Computed values

Within PBEsol, Au4Ag5In [C2/m] is found to have a mean atomic volume of 17.2 A^3/atom.

Within PBEsol, Sc<sub>3</sub>Te<sub>4</sub> [No. 12] is found to have a mean atomic volume of 27.5 A^3/atom.

Within PBEsol, Ca<sub>2</sub>ScSbO<sub>6</sub> [No. 225] is found to have a mean atomic volume of 12.7 A^3/atom.

Within PBEsol, MgCd<sub>3</sub>Se<sub>2</sub>Te<sub>2</sub> [No. 8] is found to have a mean atomic volume of 30.6 A^3/atom.

Within PET-OMat-S (machine-learned potential), ZrTiTa2Ge2 [Cmcm] is found to have a mean atomic volume of 18.1 A^3/atom.

Zn<sub>2</sub>Cd<sub>4</sub>S<sub>5</sub>Se [No. 1] was studied in PET-OMAD-S (machine-learned potential), where its mean atomic volume equals 23.2 A^3/atom.

TiNi<sub>5</sub>Cu<sub>2</sub> [No. 139] was studied in PBEsol, where its mean atomic volume equals 11.0 A^3/atom.

Within rVV10, ZrTeS4 [P2/m] is found to have a mean atomic volume of 24.3 A^3/atom.

Within HSE06, Ag<sub>2</sub>MnCr<sub>2</sub>S<sub>6</sub> [No. 12] is found to have a mean atomic volume of 20.9 A^3/atom.

YAl2InN4 [C2/m] was studied in PBEsol, where its mean atomic volume equals 10.8 A^3/atom.

Within r2SCAN-L, Li<sub>2</sub>SrCaMg<sub>2</sub>Si<sub>2</sub>N<sub>6</sub> [No. 5] is found to have a mean atomic volume of 12.0 A^3/atom.

Within PET-OMat-S (machine-learned potential), Sc<sub>6</sub>SnGeS<sub>4</sub> [No. 12] is found to have a mean atomic volume of 19.4 A^3/atom.

TiZr<sub>2</sub>N [No. 12] was studied in r2SCAN, where its mean atomic volume equals 16.9 A^3/atom.

Within r2SCAN, CsNa<sub>2</sub>CuO<sub>2</sub> [No. 69] is found to have a mean atomic volume of 17.6 A^3/atom.

Within PET-MAD-S 1.6 (machine-learned potential), InAl<sub>2</sub>PSb<sub>2</sub> [No. 156] is found to have a mean atomic volume of 28.0 A^3/atom.

Zn<sub>2</sub>Sn<sub>2</sub>AsP<sub>2</sub>Sb [No. 1] was studied in r2SCAN, where its mean atomic volume equals 25.3 A^3/atom.